| compound | system | theory | remark | result |
|---|---|---|---|---|
| amorphous Y2O3 | W on Y's site, mean over sites | DFT (r2SCAN) | the same calculation in HSE06 failed its lab check; a learned potential made the glass | E(3+/2+) - E_VBM 2.12 eV; E(2+/+) - E_VBM 2.64 eV; E(+/0) - E_VBM 2.89 eV; E(0/-) - E_VBM 3.49 eV; E(2+/0) - E_VBM 2.77 eV; E(+/-) - E_VBM 3.19 eV |
| melt-quenched amorphous (Si0.61Zr0.21Ge0.18)O2 | - | r2SCAN+rVV10 | a learned potential made the glass | mass density ρ_m 3.088 g/cm^3; Young's modulus 62.687 GPa; average cation CN 4.230; average bond length d_avg 1.739 Å; formation energy relative to the pure elements -2.850 eV/atom |
| melt-quenched amorphous C-B-N (37 at.% B and 24 at.% N, balance C, 2.550 g/cm3) | - | r2SCAN+rVV10 | a learned potential made the glass | Young's modulus 314.118 GPa; ⟨CN⟩ 3.285; average bond length d_avg 1.501 Å; formation energy relative to the pure elements -0.155 eV/atom; pressure 4.000 GPa |
| a-Fe2NiB | - | DFT (r2SCAN) | a learned potential made the glass; this method failed its lab check | phonon thermal conductivity at room temperature 0.86 W m⁻¹ K⁻¹ |